First-principles data

* monoclinic In3P2As [Cc]: MACE-MPA-0 (machine-learned potential) frequency of the lowest Γ-point optical mode (negative values denote imaginary frequencies) 54.74 cm⁻¹
* tetragonal FeCo3Ga4 [P4/mmm], Al_{Ga} (next to 4 Co and 4 Fe), Al doping level: 12.5%: PBEsol+DMFT (remark: doubtful: the result may owe much to the strain of another method's geometry) largest persistent d-electron local moment in the paramagnet 0.770 Bohr magnetons, maximum instantaneous local moment of a d shell 1.841 Bohr magnetons
* tetragonal MgY4In3 [I4/mmm]: DFT (PBEsol) bulk modulus K 60 GPa
* FePt2Ni8, (100) film, about 12 Å thick (on the ordered crystal's own axes), with Pd for the outermost Pt: DFT (PBEsol) mean nearest-neighbour (NN) spacing 2.423 Å, thickness d from the bottommost to the topmost atom 11.60 Å, nearest-neighbor distance between a substituted site and the rest of the film 2.497 Å